Calculated properties

* H₂KN [Cm, monoclinic]: HISS+SOC maximum zone-centre phonon frequency ω_max of the modelled cell 3593 cm-1
* Pb₂SSnTe₂ [Cm, monoclinic]: PET-OMat-S (machine-learned potential) maximum zone-centre phonon frequency ω_max of the modelled cell 169.5 cm-1
* AgInMnTe₃ [P1, triclinic], -1.5% biaxial strain in the (100) plane: GGA-PBEsol maximum zone-centre phonon frequency ω_max of the modelled cell 210.2 cm-1, largest atomic spin magnetic moment 4.110 μ_B, strain-induced change in total energy 2.148 meV/atom, average of the two in-plane principal stresses (tension taken as positive) -0.718 GPa
* ordered Ba₀.₅Ca₀.₅N₆ [Pm, monoclinic]: r²SCAN maximum zone-centre phonon frequency ω_max of the modelled cell 2225 cm-1
* ordered SrHf₀.₅Zr₀.₅O₃ [Cm, monoclinic]: r²SCAN maximum zone-centre phonon frequency ω_max of the modelled cell 659.2 cm-1, enthalpy of mixing ΔH_mix from the C2/m end members SrZrO₃ and SrHfO₃ 0.231 meV/atom
* TiTe [Pnma]: MACE-MPA-0 (machine-learned potential) maximum zone-centre phonon frequency ω_max of the modelled cell 208.8 cm-1
* As₂BK₃ [C2/c, monoclinic]: r2SCAN+D3(BJ)-ATM maximum zone-centre phonon frequency ω_max of the modelled cell 1003 cm-1
* In₃N₄Y [P4̄3m, cubic]: r²SCAN maximum zone-centre phonon frequency ω_max of the modelled cell 599.9 cm-1
* BaCdSb₂Sr [Cm, monoclinic]: HSE maximum zone-centre phonon frequency ω_max of the modelled cell 143.4 cm-1, enthalpy of mixing ΔH_mix from the Cmc21 end members Ba₂CdSb₂ and Sr₂CdSb₂ 4.846 meV/atom
* MoOBr2Cl2 [P1]: rVV10 maximum zone-centre phonon frequency ω_max of the modelled cell 924.0 cm-1, enthalpy of mixing ΔH_mix from the I4 end members MoOCl₄ and MoOBr₄ -0.668 meV/atom
* N₂OTi₂ [Fmmm, orthorhombic]: GGA-PBEsol (remark: doubtful: it relaxed to a cell whose proportions differ from the given one's by over 8%) maximum zone-centre phonon frequency ω_max of the modelled cell 859.6 cm-1
* ordered Ga₀.₂₅Al₀.₇₅Sb [Pmm2, orthorhombic]: r2SCAN+D4 maximum zone-centre phonon frequency ω_max of the modelled cell 338.9 cm-1
* manganese monotelluride [Cmc2₁, orthorhombic], +2.4% uniaxial strain along [100]: GGA-PBEsol maximum zone-centre phonon frequency ω_max of the modelled cell 199.8 cm-1, largest atomic spin magnetic moment 4.134 μ_B [measured: unstrained MnTe (NiAs type, P63/mmc): ordered moment 5 μB (for Mn)]
* 2H-chromium disulfide [P6₃/mmc, hexagonal]: rVV10 maximum zone-centre phonon frequency ω_max of the modelled cell 487.5 cm-1
* Ba2SrCaO8 [Immm]: r²SCAN maximum zone-centre phonon frequency ω_max of the modelled cell 931.1 cm-1
* BiIn₄Sb₃ [P4̄3m, cubic]: PET-OMAD-S (machine-learned potential) maximum zone-centre phonon frequency ω_max of the modelled cell 171.4 cm-1, enthalpy of mixing ΔH_mix from the F4̄3m end members InSb and InBi 3.623 meV/atom
* ordered Na₀.₅Li₀.₅NbO₃ [R3, rhombohedral]: r2SCAN+D3(BJ)-ATM maximum zone-centre phonon frequency ω_max of the modelled cell 800.2 cm-1, enthalpy of mixing ΔH_mix from the R3̄ end members LiNbO₃ and NaNbO₃ 8.486 meV/atom
* HgNaTe [C2/m, monoclinic]: GGA-PBEsol maximum zone-centre phonon frequency ω_max of the modelled cell 194.2 cm-1
* Ag₃Pt [Pm3̄m, cubic]: PET-OMAD-S (machine-learned potential) maximum zone-centre phonon frequency ω_max of the modelled cell 192.8 cm-1
* Bi₂La₃Sb [Immm, orthorhombic]: PET-OMat-S (machine-learned potential) maximum zone-centre phonon frequency ω_max of the modelled cell 131.2 cm-1
* mercury(II) selenide [Cmc2₁, orthorhombic]: GGA-PBEsol maximum zone-centre phonon frequency ω_max of the modelled cell 175.5 cm-1
* Zr4AuIn [P2/m]: MACE-MPA-0 (machine-learned potential) maximum zone-centre phonon frequency ω_max of the modelled cell 170.7 cm-1
* AgAl₂C₂Cl₈CuO₂ [P1, triclinic]: r2SCAN+D3(BJ) maximum zone-centre phonon frequency ω_max of the modelled cell 2199 cm-1, enthalpy of mixing ΔH_mix from the P1̄ end members CuAlCOCl₄ and AgAlCOCl₄ 3.683 meV/atom
* As₄GaIn₄N [Imm2, orthorhombic]: PET-OMat-S (machine-learned potential) maximum zone-centre phonon frequency ω_max of the modelled cell 459.5 cm-1
* ordered Hf₀.₇₅Zr₀.₂₅S₂ [Pm, monoclinic]: PET-MAD-S 1.6+D3(BJ) (machine-learned potential) maximum zone-centre phonon frequency ω_max of the modelled cell 341.2 cm-1, enthalpy of mixing ΔH_mix from the R3̄m end members HfS₂ and ZrS₂ -0.383 meV/atom
* KBrF2 [C2/m]: HSE maximum zone-centre phonon frequency ω_max of the modelled cell 478.2 cm-1
* HSSeY [Pm, monoclinic]: MACE-MPA-0+D3(BJ) (machine-learned potential) maximum zone-centre phonon frequency ω_max of the modelled cell 2495 cm-1, enthalpy of mixing ΔH_mix from the Pmn21 end members YHSe₂ and YHS₂ 9.911 meV/atom
* MnNa₂S₄Sn [I4̄, tetragonal], on the lattice of Na2MnSnSe4: GGA-PBEsol maximum zone-centre phonon frequency ω_max of the modelled cell 321.3 cm-1, largest atomic spin magnetic moment 4.151 μ_B
* CGa₂O [P4̄m2, tetragonal]: SevenNet-l3i5 (machine-learned potential) maximum zone-centre phonon frequency ω_max of the modelled cell 650.3 cm-1
* LaLuNb2O8 [I-4]: r²SCAN maximum zone-centre phonon frequency ω_max of the modelled cell 804.2 cm-1
* Al3InN4 [P-43m]: r²SCAN maximum zone-centre phonon frequency ω_max of the modelled cell 701.6 cm-1, enthalpy of mixing ΔH_mix from the F4̄3m end members AlN and InN 59.28 meV/atom
* Ba₂O₆SnZr [Fm3̄m, cubic]: vdW-DF3-opt1 maximum zone-centre phonon frequency ω_max of the modelled cell 772.5 cm-1